Q: What does GGA-PBEsol give for the (010) surface of Co2Ge3 (C2/c) (4.9 Å film)?
A: The work function is 4.72 eV.

Q: What does MS-B86bl give for the (10-10) surface of Sc2Zn3Al (P63/mmc) (4.5 Å film)?
A: The work function is 3.45 eV.

Q: What does r²SCAN+D3(BJ) give for a two-dimensional (2D) nanosheet of ZrTe2 (R-3m) (1L)?
A: The work function is 4.92 eV.

Task: estimate the r²SCAN result for a (001)-oriented surface of Cu2Al (Cmcm) (8.5-Å-thick slab).
Answer: work function 4.77 eV

Task: estimate the DFT-LDA result for a (110)-oriented surface of RuIrO4 (I4_1md) (11.2-Å-thick slab).
Answer: work function 5.92 eV

Q: What does GGA-PBEsol give for the (110) surface of LaY3In2 (Pmc21) (9.3 Å film)?
A: The work function is 3.52 eV.

Task: estimate the DFT-LDA result for a (110)-oriented surface of ZnGa4Al5 (P2/m) (6.1-Å-thick slab).
Answer: work function 4.46 eV

Q: What does GGA-PBEsol give for Cl at the S position (next to 2 Mo and 1 W) in a sheet of WMoS2Se2 (substitution level 1/12) (remark: doubtful)?
A: The work function is 3.60 eV.

Q: What does r²SCAN give for a neutral In vacancy (next to 1 In, 2 S and 1 Se) in a sheet of In2SeS (32-atom cell) (remark: doubtful)?
A: The work function is 6.22 eV.

Task: estimate the TM result for the (10-10) surface of Sr5Mg (P-62m) (12.1 Å film).
Answer: work function 2.62 eV

Q: What does vdW-DF3-opt2 give for a (311)-oriented surface of L12 AuCu3 (6.7-Å-thick slab)?
A: The work function is 4.85 eV.

Q: What does r²SCAN give for a (001)-oriented surface of V4Rh (C2/m) (7.9-Å-thick slab)?
A: The work function is 3.91 eV.

Q: What does N12 give for a (100)-oriented surface of tetragonal SrNbO3 (11.3-Å-thick slab)?
A: The work function is 2.49 eV.

Task: estimate the GGA-PBEsol result for a (001)-oriented film of Y2CoAl4Ge2 (roughly 10 angstroms thick, using the ordered phase's crystallographic axes, outermost yttrium atoms replaced by scandium).
Answer: work function 3.41 eV

Q: What does HSE give for the (010) surface of Zr2CoGe2 (C2/m) (5.9 Å film)?
A: The work function is 4.15 eV.

Q: What does r²SCAN give for a (11-20)-oriented film of BaMgAu2 (roughly 14 angstroms thick, using the ordered phase's crystallographic axes, outermost gold atoms replaced by copper)?
A: The work function is 2.94 eV.